Simulation summary

reaction Rh(cod)(Cp)* + O* → Rh(cyclo[CH2CH2CHCHCH2CHCHCH])(Cp)* + OH* on Rh(211), cod: 1,5-cyclooctadiene by harmonic transition-state theory on optB88-vdW//rev-vdW-DF2 (remark: the same calculation in rev-vdW-DF2 missed its lab check on barriers) → log10 k_fwd (s⁻¹ per site, unit coverages) at 200 °C 0.3, log10 k_fwd (s⁻¹ per site, unit coverages) at 300 °C 2.6, log10 k_fwd (s⁻¹ per site, unit coverages) at 400 °C 4.1, log10 k_b (s⁻¹ per site, unit coverages) at 300 °C -9.1
dissociation of adsorbed BHF2 into adsorbed BF2 and H on Mo(110) by harmonic transition-state theory on r2SCAN+rVV10//rev-vdW-DF2 (remark: the same calculation in rev-vdW-DF2 missed its lab check on barriers) → log10(k_1/s⁻¹), forward step, T = 200 °C 12.0, log10(k_1/s⁻¹), forward step, T = 300 °C 12.3, log10(k_1/s⁻¹), forward step, T = 400 °C 12.5, log10 k_b (s⁻¹ per site, unit coverages) at 300 °C 11.0, log10 of the reactive sticking probability at 300 °C 0.0